Si(001)-2×1, clean, simulated with four surface dimers per cell, reaction Ge2H6(g) → GeH3* + GeH3* (dissociative adsorption; the two halves go to facing atoms of two dimer rows) at whichever two nearby dimer atoms give the lowest path (bare Si and bare Si), 1.18 nm² cell by r2SCAN+rVV10 => zero-point vibrational energy (ZPVE) correction to the barrier height, measured from the adsorbed state 0.00 eV, ZPE(TS) − ZPE(separated reactants) 0.01 eV, zero-point energy correction to the adsorption energy before reaction 0.01 eV
polar orthorhombic (Pca21) ZrO₂ with Ga on 6.25% of the cation sites and F on 3.12% of the anion sites, stress-free, one quasi-random Zr30Ga2O62F2 cell, uniform polarization reversal through the tetragonal structure by r2SCAN+rVV10 (remark: this method missed its lab check; real films switch at far lower fields) => intrinsic coercive field for forward switching, from the steepest slope of the energy path 7.7 MV/cm, E_c,int from the path's maximum slope, backward direction 5.0 MV/cm
CC(O)C(O)O on Cu(111) by optB88-vdW//rev-vdW-DF2 (remark: the same calculation in rev-vdW-DF2 missed its lab check) => formation energy relative to CH₄(g), H₂O(g) and H₂(g) 6.96 eV
Si₂Cl₆ adsorbed on the clean, buckled-dimer Ge(100)-p(2×2) surface, coverage 0.78 per nm², reacted: split into Si2Cl5 (on Ge) and Cl (on Ge), 1 Si-Cl bond opened by HSE06-D3//r2SCAN+rVV10 (remark: the same calculation in r2SCAN+rVV10 missed its lab check; other products may be lower) => adsorption energy with surface reaction, referenced to the gas-phase molecule (exothermic negative) -2.32 eV
gas-phase reaction BCl3(thf) → BCl3 + THF, thf: tetrahydrofuran by CCSD(T)//PBE0-D3(BJ) => bond dissociation energy at 298 K (as an enthalpy) 76.8 kJ/mol
reaction of H₂O with SiH₃(NHSiH₃) in water to give SiH₃(NH₂) and SiH₃(OH), undissociated molecules at 1 mol/L in pure water, no explicit solvent by r2SCAN-D4/SMD//B3LYP-D4 (remark: checked against only a few measurements) => free-energy change ΔG from reactants to products at 25 °C -31.8 kJ/mol
O adatom on the Ir(111) surface with an initial O areal density of 5.0 nm⁻², 1.61 nm² cell by RPBE//rev-vdW-DF2 (remark: the same calculation in rev-vdW-DF2 missed its lab check on clean surfaces) => reaction energy of formation from gaseous H₂O and gaseous H₂ 1.22 eV
underdense amorphous InGaZnO₄ of density 4.75 g/cm³, O atom (bonded to 3 In and 1 Zn at 1.99 to 2.19 Å), defect-free, quenched sample 6 by r2SCAN with semicore states (remark: such values missed their lab check; a learned potential made the glass) => C_Q (e²qQ/h) of ¹⁷O 2.72 MHz
organosilica glass (SiCOH) with Si:CH3 = 3:2 (model composition Si₂₇C₁₈O₄₅H₅₄), reaction Si-CH3 + NH3 → Si-NH2 + CH4 of one molecule with one Si-CH3 bond, at one 1.84 Å bond picked as typical, with the attacked Si bonded to 3 O and 1 C, and the leaving C to 3 H and 1 Si at angles of 109°, 110° and 113° to the bond by r2SCAN on r2SCAN+rVV10 geometries (remark: not checked against measurements; the glass is a bond-switching model) => energy of the unreacted molecule adjacent to the bond vs. the isolated molecule and guest-free glass -0.09 eV
rutile TiO2 (P42/mnm), Ga on Ti's site, charge 0, spin 1/2, about C1 symmetry, nucleus: Ti with 6 O at 1.91 to 2.02 Å, 4.57 Å from the atom with the most spin by r2SCAN on HSE06 geometries => quadrupole coupling constant eQV_zz/h for titanium-47 -17.2 MHz, net unpaired spin inside the atomic Voronoi polyhedron 0.000 electrons
H/Al(100) with 3.1 H atoms nm⁻² adsorbed on the originally clean surface, reaction H(g) → H(surface), 1.27 nm² cell by rev-vdW-DF2//r2SCAN+rVV10 (remark: r2SCAN+rVV10 missed its lab check) => average reaction energy from zero to this coverage -2.39 eV
gas-phase abstraction Ir(EtCp)(chd) + OH → Ir(cyclo[C(CH2CH2)CHCHCHCH])(chd) + H2O, chd: 1,3-cyclohexadiene by transition-state theory with Eckart tunneling on ωB97M-V//ωB97X-D3(BJ) (remark: not checked against measurements) => log₁₀ reaction probability per collision (100 °C, high-pressure limit) -3.9, log₁₀ reaction probability per collision (200 °C, high-pressure limit) -4.0, log₁₀ reaction probability per collision (300 °C, high-pressure limit) -4.0, log₁₀ reaction probability per collision (400 °C, high-pressure limit) -4.1
amorphous Ga2O3, O atom (bonded to 3 Ga; 3.41 Å from the defect) at interstitial H (charge -1; as a hydroxyl; nearest metals Ga at 2.4 Å, Ga at 2.5 Å, Ga at 2.5 Å, Ga at 2.6 Å and Ga at 2.9 Å) by HSE06 on r2SCAN geometries (remark: such values missed their lab check; a learned potential made the glass; metals trap two of the electrons, and in HSE06 such forms are almost never as stable as charge +1) => C_Q (e²qQ/h) of ¹⁷O 6.21 MHz
the reaction RhCl(PF3)2* + Al(CH3)2* → Al(CH3)2Cl* + Rh(PF3)2* on Rh(211) by r2SCAN+rVV10//rev-vdW-DF2 (remark: this method puts whole depositions too far uphill; a bond is so stretched that an adsorbate may be little more than its pieces; the slab's lower magnetic state isn't used) => ΔE_r (each adsorbed species calculated separately) 0.12 eV
amorphous InZnO_x (In/Zn = 1/1), O atom (bonded to 4 In; 3.93 Å from the defect) at an O vacancy holding one H (charge -1; as H on metal; the missing O was bonded to 3 In and 1 Zn; nearest metals In at 1.7 Å, In at 2.3 Å, In at 2.5 Å, In at 2.5 Å and Zn at 3.5 Å) by r2SCAN (remark: such values missed their lab check; a learned potential made the glass; it may ionize in a larger cell; metals trap two of the electrons, and in HSE06 such forms are almost never as stable as charge +1) => C_Q (e²qQ/h) of ¹⁷O -1.39 MHz, η_Q 0.06
AuTe2I (Pmma), r2SCAN structure, axes b < c < a by PBEsol + Boltzmann transport with a constant mean free path (remark: the same calculation in r2SCAN missed its lab check; without dispersion, so weakly bound layers or chains may lie too far apart; its Fermi surface is small, so slight doping could change this greatly; so anisotropic that a polycrystal's value can lie far from the mean) => ordinary R_H at 295 K (H ∥ a, low-field limit, negative if electron-like) 51.4 ×10⁻¹⁰ m³/C, ordinary R_H (B ∥ b, B → 0, 295 K) -246 ×10⁻¹⁰ m³/C, normal Hall coefficient at 295 K in a weak magnetic field parallel to c (negative for n-type conduction) -74.7 ×10⁻¹⁰ m³/C, orientationally averaged weak-field ordinary Hall coefficient at 295 K -89.7 ×10⁻¹⁰ m³/C